Simulation summary

DFT-HSE06 predicts that the C_N substitution in the TiN(001)/amorphous Al2O3/TiN(001) sandwich containing 5.2 extra O per nm² (outermost electrode layer at interface 1, site coordinated by 5 Ti, 8.6×10¹³ cm⁻²) (remark: one site in one model) has a Bader charge on C of -1.79 e.

DFT-r2SCAN predicts that C on O's site in rutile GeO2 [P42/mnm] has a carbon Bader net charge at a total defect charge of +6 of 2.32 e and a carbon Bader net charge at a total defect charge of +4 of 1.19 e.

r2SCAN+rVV10 gives a neutral C atom on Sb's site in clean (110) surface of AlSb (periodic surface cell, 1.61 nm²) a Bader charge of C in the top atomic layer of -2.36 e, a q_Bader(C), second atomic layer of -2.94 e, a Bader atomic charge of C in layer 3 of -2.89 e, a Bader charge of the C atom in the fourth atomic layer of -2.89 e and a Bader charge of C in the sixth atomic layer of -2.88 e.

DFT-r2SCAN predicts that C on In's site in InAlP2 [P-4m2] has a carbon Bader net charge at a total defect charge of +1 of -1.01 e, a carbon Bader net charge at a total defect charge of 0 of -1.49 e and a carbon Bader net charge at a total defect charge of -1 of -1.76 e.